Calculated properties

| formula | symmetry | case | functional | remark | result |
|---|---|---|---|---|---|
| cubic Pb2TiNbO6 | Fm-3m | Al substituting for Pb, 1 in 8 | SCAN+rVV10 | - | density of states within about 0.4 eV of the Fermi level 0.214 states/eV per atom |
| CoAgAl3 | P3m1 | Si substituting for Al (9-fold site), 1 in 27 | SOGGA | - | density of states within about 0.4 eV of the Fermi level 0.297 states/eV per atom |
| TaN | P-62m | Ag substituting for Ta (3-fold site), 1 in 18 | r2SCAN+SOC | - | density of states within about 0.4 eV of the Fermi level 0.195 states/eV per atom |
| CrIr2Zn | P4/mmm | neutral Ir vacancy, 32-atom cell | HSE06 hybrid DFT | - | density of states within about 0.4 eV of the Fermi level 0.481 states/eV per atom |
| rhombohedral YFeGe2 | R-3m | - | r2SCAN+rVV10 | not the ground state | density of states within about 0.4 eV of the Fermi level 0.520 states/eV per atom; spin polarisation near the Fermi level -44.86 %; largest spin moment on one atom 2.244 μB |
| tetragonal Zr2Pd9Zn | P4/mmm | Sc substituting for Zr, 1 in 4 | mBEEF | - | density of states within about 0.4 eV of the Fermi level 0.564 states/eV per atom |
| orthorhombic BaCu3O4 | Cmmm | Au substituting for Cu (site 2 of 2), 1 in 12 | r2SCAN meta-GGA | - | density of states within about 0.4 eV of the Fermi level 0.172 states/eV per atom; spin polarisation near the Fermi level -10.84 %; net spin moment of the cell 4.187 μB; largest spin moment on one atom 0.559 μB |
| monoclinic Zr2Nb2WC5 | Cm | Ti substituting for Zr (site 2 of 2), 1 in 6 | DFT (PBEsol) | - | density of states within about 0.4 eV of the Fermi level 0.316 states/eV per atom |
| trigonal Pt3TeSSe4 | P3 | - | HSE12s | - | density of states within about 0.4 eV of the Fermi level 0.141 states/eV per atom |
| Nb3Ni | Pm-3n | - | DFT-LDA | - | density of states within about 0.4 eV of the Fermi level 1.151 states/eV per atom |
| DyAgCu4 | F-43m | - | v2-sregTM | doubtful: the cells may be in different spin or electronic states, so their differences needn't come from the stated change | density of states within about 0.4 eV of the Fermi level 1.046 states/eV per atom; spin polarisation near the Fermi level -54.26 %; largest spin moment on one atom 4.634 μB |
| monoclinic Ti5CrN6 | C2/m | - | HSE06 hybrid DFT | not the ground state | density of states within about 0.4 eV of the Fermi level 0.269 states/eV per atom; spin polarisation near the Fermi level -9.11 %; largest spin moment on one atom 2.423 μB |
| orthorhombic FeAg3F7 | Cmmm | neutral vacant F site (4-fold site), 33-atom cell | HSE06 hybrid DFT | not the ground state | density of states within about 0.4 eV of the Fermi level 0.095 states/eV per atom; spin polarisation near the Fermi level 81.70 %; net spin moment of the cell 13 μB; largest spin moment on one atom 4.254 μB |
| tetragonal Sc3VRu4 | P4/mmm | Mg substituting for Sc (14-fold site), 1 in 12 | DFT (PBEsol) | - | density of states within about 0.4 eV of the Fermi level 0.667 states/eV per atom |
| D03 Cu3Al | - | Ti substituting for Al, 1 in 8 | AM05 | - | density of states within about 0.4 eV of the Fermi level 0.381 states/eV per atom |
| tetragonal SrFe2P4 | I4/mmm | neutral vacant Sr site, 28-atom cell | DFT (PBEsol) | - | density of states within about 0.4 eV of the Fermi level 0.564 states/eV per atom |
| orthorhombic VNbO4 | Pmma | - | mBEEF | - | density of states within about 0.4 eV of the Fermi level 0.315 states/eV per atom; spin polarisation near the Fermi level 66.04 %; largest spin moment on one atom 1.621 μB |
| tetragonal Y2TiPd9 | P4/mmm | - | BLYP | - | density of states within about 0.4 eV of the Fermi level 0.426 states/eV per atom |
| hexagonal Ba3CaGa3 | P63/mmc | - | rev-vdW-DF2 | - | density of states within about 0.4 eV of the Fermi level 0.609 states/eV per atom |
| orthorhombic Hf2TaNbGe2 | Immm | - | HSE03 | - | density of states within about 0.4 eV of the Fermi level 0.384 states/eV per atom |
| tetragonal Ag4SnSe5 | I4/m | neutral vacant Ag site, 40-atom cell | r2SCAN+SOC | - | density of states within about 0.4 eV of the Fermi level 0.436 states/eV per atom |
| ZrRhNiIn | F-43m | - | HSE06 hybrid DFT | - | density of states within about 0.4 eV of the Fermi level 0.597 states/eV per atom |
| trigonal NbTi2C3 | P-3m1 | - | OFR2 | - | density of states within about 0.4 eV of the Fermi level 0.272 states/eV per atom |
| cubic RuFe2Ga | F-43m | neutral Ru antisite on the Fe site (next to 4 Fe and 4 Ru), 32-atom cell | DFT (PBEsol) | - | density of states within about 0.4 eV of the Fermi level 1.060 states/eV per atom; spin polarisation near the Fermi level 5.16 %; net spin moment of the cell 36.32 μB; largest spin moment on one atom 2.595 μB |
| GeSi3C3Sn | Pm | Sb substituting for Sn, 1 in 4 | r2SCAN meta-GGA | - | density of states within about 0.4 eV of the Fermi level 0.078 states/eV per atom |
| Sr2Ir4InGe3 | C222 | - | DFT (PBEsol) | - | density of states within about 0.4 eV of the Fermi level 0.441 states/eV per atom |
| C15 ThOs2 | - | Fe substituting for Os, 1 in 16 | MS0 | - | density of states within about 0.4 eV of the Fermi level 0.964 states/eV per atom; spin polarisation near the Fermi level -1.15 %; net spin moment of the cell 2.229 μB; largest spin moment on one atom 2.485 μB |
| hexagonal Ti2Pd2InGa | P-6m2 | neutral Ga antisite on the In site, 36-atom cell | DFT (PBEsol) | - | density of states within about 0.4 eV of the Fermi level 0.719 states/eV per atom |
| SrRuGe3 | P63/mmc | - | DFT (PBEsol) | doubtful: the average over energy may be far from the value at the Fermi level itself, and can even change the other way | density of states within about 0.4 eV of the Fermi level 0.388 states/eV per atom |
| BaPt4Ge12 | Im-3 | Zn substituting for Pt, 1 in 8 | r2SCAN meta-GGA | - | density of states within about 0.4 eV of the Fermi level 0.455 states/eV per atom |
| monoclinic Mg8RuRh3Ir2Au2 | Pm | - | r2SCAN meta-GGA | - | density of states within about 0.4 eV of the Fermi level 0.490 states/eV per atom; energy of mixing from Mg4Rh2IrAu and Mg4Ru2IrAu in the R-3m structure 0.324 meV/atom |
| monoclinic Pb2ZnHgTe4 | P2/m | - | vdW-DF2 | - | density of states within about 0.4 eV of the Fermi level 0.275 states/eV per atom |